Calculated properties

We ran DFT (PBEsol) on MoGeO2 in R-3m (uniaxially strained by -3% along [11-20], zero transverse strain) (remark: doubtful) and found that its density of states within about 0.2 eV of the Fermi level is 0.324 states/eV per atom and its energy relative to the unstrained cell is 9.674 meV/atom.
When Nb4Mo in I4/m (-0.5% biaxial strain in the (001) plane) is calculated with HSE06 hybrid DFT, the density of states within about 0.2 eV of the Fermi level is 0.983 states/eV per atom.
When LaNiGa in P-6m2 is calculated with DFT-LDA, the density of states within about 0.2 eV of the Fermi level is 0.813 states/eV per atom and the mean Fermi velocity is 4.043 10⁵ m/s.
When MnPd2PtO6 in Cmmm ((001) plane strained biaxially by +1.5%) is calculated with r2SCAN meta-GGA, the density of states within about 0.2 eV of the Fermi level is 0.341 states/eV per atom, the spin polarisation near the Fermi level is -26.97 %, the largest spin moment on one atom is 4.021 μB, the energy relative to the unstrained cell is 3.230 meV/atom and the mean in-plane stress, positive in tension is 3.126 GPa.
When AgSbSn2 in P4/mmm is calculated with DFT-LDA, the density of states within about 0.2 eV of the Fermi level is 0.520 states/eV per atom and the mean Fermi velocity is 9.474 10⁵ m/s.
When Sn3Si2 in R-3m is calculated with TM, the density of states within about 0.2 eV of the Fermi level is 0.057 states/eV per atom.
We ran AM05 on Cd4S2SeTe in C2/m and found that its density of states within about 0.2 eV of the Fermi level is 0.188 states/eV per atom.
When HfTaMo4 in Cmmm is calculated with DFT-LDA, the density of states within about 0.2 eV of the Fermi level is 0.515 states/eV per atom.